Calculated properties

Within r²SCAN + Boltzmann transport with electron-phonon scattering, D019 Ni3Sn (remark: this method missed its lab check) is found to have a ρa(295 K), phonon-limited of 16.9 micro-ohm cm, a c-axis phonon-limited resistivity at 295 K of 6.90 micro-ohm cm, an electron-phonon resistivity ρe-ph at 295 K (inverse of the orientationally averaged conductivity) of 11.4 micro-ohm cm and a phonon-limited electron mean free path at 295 K, calculated as ρλ divided by the phonon-limited resistivity of 11.3 nm. Within r²SCAN+rVV10, a C atom (in C8H20N2Si; bonded to 3 H and C; C-C 1.52 Å; one of 3 alike) of reacted SiH2(NHtBu)2 (split into C8H21N2Si (on Ru) and H (on Ru)) on pristine Ru(0001) (surface coverage 0.63 nm⁻²) (remark: other products may be lower) is found to have a shortest C–H bond length of 1.09 Å, a maximum bond distance r_max(C–H) of 1.10 Å and a z coordinate relative to the highest non-hydrogen atom of the slab without adsorbate of 3.3 Å. An N atom (in C9H24HfN3; bonded to 2 C and Hf) of the adsorbed product of the step O-H* + Hf(NEtMe)4 → O-Hf(NEtMe)3* + HNEtMe on hydroxylated monoclinic ZrO2 (-111) facet with 4.5 μ-OH groups per nm² (surface coverage 0.75 nm⁻²) was studied in PBEsol ΔSCF on r²SCAN+rVV10 geometries (remark: its lab check passed, but had no case like this; the product may have lower forms), where its nitrogen 1s ionisation energy referred to the adsorbate-free surface's vacuum level after calibration against a single measured line equals 402.28 eV. Within rev-vdW-DF2//r²SCAN+rVV10, the reaction [C4H12NSi]* + Ru(tmm)(CO)3 → [C4H12NSi]Ru(tmm)(CO)2* + CO (Ru(tmm)(CO)3 = tricarbonyl(trimethylenemethane)ruthenium) at a full inhibitor layer of bis(dimethylamino)dimethylsilane (bound by SiMe2(NMe2)2 + H* → SiC4H12N* + C2H7N; 0.7 per nm²) on methylated amorphous SiO2 (a model of SiOCH), with 2.8 Si-CH3 and 1.4 OH per nm² (1.45 nm² cell) (remark: not checked against measurements; one patch of a glass that a learned potential made; the slab may have a lower form) is found to have a final-state energy with products adsorbed, relative to reactants at infinite separation of 0.66 eV and an overall energy change of reaction from isolated reactants to isolated products of 0.83 eV. Within harmonic transition-state theory on RPBE//rev-vdW-DF2, the reaction MoO(C6H6)* → MoO* + C6H6* on Mo(321) (remark: no saddle was found on the path) is found to have a base-10 logarithm of the forward reaction rate constant in s⁻¹ at 200 °C of 9.6, a base-10 logarithm of the forward reaction rate constant in s⁻¹ at 300 °C of 10.4, a base-10 logarithm of the forward reaction rate constant in s⁻¹ at 400 °C of 11.0 and a log10 of the reverse reaction rate per site in s⁻¹ at unit coverages and 300 °C of 10.9. a free-standing (11-20) film of 6 cation layers cut from α (corundum, R-3c) Al2O3 (indexed on a 4.8 × 4.8 × 13.0 Å cell, with 2 × (O replaced by NH) on each face per 36 Å² cell) was studied in r²SCAN+rVV10 (remark: not checked against measurements), where its avg. bond length of surface N (CN = 4) equals 1.91 Å, its mean net Bader charge of surface N coordinated to 4 metal atoms equals -2.34 e, its avg. M–NH2 bond length (surface NH2, bound to 2 cations) equals 1.97 Å, its mean QTAIM charge of surface NH2 with 2 nearest-neighbour cations equals -0.81 e, its avg. bond length of surface O (CN = 3) equals 1.86 Å and its mean net Bader charge of surface O coordinated to 3 metal atoms equals -1.66 e. Randomly placed Si atoms on Zr sites in ZrN [Fm-3m] (2.9 per 100 lattice sites, or 6% of the Zr sites) was studied in r²SCAN on PBEsol geometries, where its approximate relative contribution of zirconium to the PDOS at EF equals 81 %, its approximate relative contribution of nitrogen to the PDOS at EF equals 17 % and its approximate relative contribution of silicon to the PDOS at EF equals 2 %. Within rev-vdW-DF2, solid C12H27S3Sb (SMILES CC(C)(C)[S][Sb]([S]C(C)(C)C)[S]C(C)(C)C) (molecular crystal, space group P63, 2 formula units per primitive cell, an ordered model of a disordered crystal) (remark: this method missed its lab check on differences between like compounds; this functional's sublimation energies depend on the pseudopotentials) is found to have a static sublimation energy without vibrational contributions of 130.9 kJ/mol, a latent heat of sublimation at 298 K, estimated by subtracting 2RT from the static energy of 126.0 kJ/mol, an E_coh (relative to isolated molecules at the in-crystal geometry) of 136.2 kJ/mol and a single-molecule energy change on optimisation in vacuo from the solid-state geometry of -5.3 kJ/mol.